Within DFT (LDA), a neutral Ti self-interstitial in CO4Ti8 (P-4m2, no. 115) (26-atom cell) is found to have a N(E) within ~0.4 eV of E_F of 0.607 states/eV per atom. Within BEEF-vdW, Si incorporated on the As sublattice in As2BaCu4 (R-3m, no. 166) (1 in 8) is found to have a N(E) within ~0.4 eV of E_F of 0.291 states/eV per atom. Within MS-B86bl, the neutral Y vacancy (next to 2 Bi, 6 Mg and 6 Y) in BiMg5Y6 (Immm, no. 71) (24-atom cell) is found to have a N(E) within ~0.4 eV of E_F of 0.843 states/eV per atom. Mo substituting for U in USbTe (P4/nmm) (1 in 8) was studied in DFT-r2SCAN, where its N(E) within ~0.4 eV of E_F equals 0.780 states/eV per atom, its spin polarization near E_F equals 74.35 %, its total magnetic moment per cell equals 20.91 μB and its highest spin magnetic moment among all atomic sites equals 2.614 μB.